DFT results

RuSbS (P21/c), +0.75% uniaxial strain along [010] | PBE | harmonic mean of the directional hole effective masses 0.601 mₑ
beta-InSe (P63/mmc) | PBE+D3 (remark: doubtful: the gap is so narrow that the bands may be inverted) | harmonic mean of the directional hole effective masses 0.102 mₑ [expt.: InSe (hexagonal): hole mass = 0.5 m_e (in the basal plane)]
ordered AlP0.5As0.5 (R3m, #160) | LDA | harmonic mean of the directional hole effective masses 0.306 mₑ | Hill-averaged shear modulus GH 44.17 GPa | E_VRH 112.4 GPa | stiffness matrix element C11 150.2 GPa | stiffness matrix element C12 53.35 GPa
InAl2Sb3 (P3m1) | r²SCAN | harmonic mean of the directional hole effective masses 0.155 mₑ
H4MnO2Br2 (C2/m), +3% uniaxial strain along [010] | r²SCAN (remark: not the ground state; doubtful) | harmonic mean of the directional hole effective masses 1.684 mₑ
TlAg3Se2 (C2/m, #12) | PBE | harmonic mean of the directional hole effective masses 0.297 mₑ
Cd3In2GeO8 (Cm) | LDA | harmonic mean of the directional hole effective masses 3.639 mₑ
ordered Hf0.5Zr0.5S2 (P2/m, #10), (100)-plane biaxial strain: -2% | PBE+D3(BJ) | harmonic mean of the directional hole effective masses 0.392 mₑ | total energy per atom referenced to zero strain 9.261 meV atom⁻¹ | average in-plane stress (σxx + σyy)/2 (tensile > 0) -3.533 GPa
Cs2LaYZn2Te6 (C2/m, #12), under uniaxial strain of +1% in the [001] direction | PBE | harmonic mean of the directional hole effective masses 0.425 mₑ | total energy per atom referenced to zero strain 0.550 meV atom⁻¹ | uniaxial stress σ (positive in tension) 0.451 GPa
Tl5Cl9 (R-3c, #167), at p = 6 GPa | PBEsol | harmonic mean of the directional hole effective masses 1.882 mₑ
CuBS2 (I-42d), -2.4% biaxial strain in the (001) plane | PBEsol | harmonic mean of the directional hole effective masses 0.591 mₑ | total energy per atom referenced to zero strain 10.03 meV atom⁻¹ | average in-plane stress (σxx + σyy)/2 (tensile > 0) -4.934 GPa
Cu2Cd3P10 (R3m, #160), uniaxial [1-100] strain of +1%, laterally clamped | WC | harmonic mean of the directional hole effective masses 0.308 mₑ